We ran r2SCAN meta-GGA on MgPd2Cu (space group Fm-3m) and found that its average Bader volume of Mg is 5.2 Å^3, its average Bader volume of Pd is 19.6 Å^3 and its average Bader volume of Cu is 12.4 Å^3.

We ran r2SCAN meta-GGA on orthorhombic intermetallic ErNiSn (space group Pnma) and found that its average Bader volume of Er is 16.3 Å^3, its average Bader volume of Ni is 18.0 Å^3 and its average Bader volume of Sn is 24.7 Å^3.

When trigonal hafnium niobium gallium carbide (HfNbGaC) (space group P-3m1) is calculated with r2SCAN meta-GGA, the average Bader volume of Hf is 13.4 Å^3, the average Bader volume of Nb is 14.0 Å^3, the average Bader volume of Ga is 21.4 Å^3 and the average Bader volume of C is 12.4 Å^3.

We ran r²SCAN+rVV10 on hexagonal intermetallic ZnBi (space group P63/mmc) and found that its average Bader volume of Zn is 16.6 Å^3 and its average Bader volume of Bi is 31.4 Å^3.

We ran r²SCAN+U on monoclinic Mn3O5(OH) (space group Cm) and found that its average Bader volume of Mn is 7.1 Å^3, its average Bader volume of O is 11.7 Å^3 and its average Bader volume of H is 1.5 Å^3.

We ran r²SCAN+U on KMn(CO3)F (space group P-6c2) and found that its average Bader volume of K is 18.7 Å^3, its average Bader volume of Mn is 10.9 Å^3, its average Bader volume of C is 3.5 Å^3, its average Bader volume of O is 15.1 Å^3 and its average Bader volume of F is 16.3 Å^3.

When tetragonal intermetallic RuRh2Pt (space group I-4m2) is calculated with r2SCAN meta-GGA, the average Bader volume of Ru is 13.4 Å^3, the average Bader volume of Rh is 13.5 Å^3 and the average Bader volume of Pt is 15.7 Å^3.

When La4SiPBr2 (space group P2/m) is calculated with r²SCAN+rVV10, the average Bader volume of La is 24.9 Å^3, the average Bader volume of Si is 34.7 Å^3, the average Bader volume of P is 31.9 Å^3 and the average Bader volume of Br is 34.3 Å^3.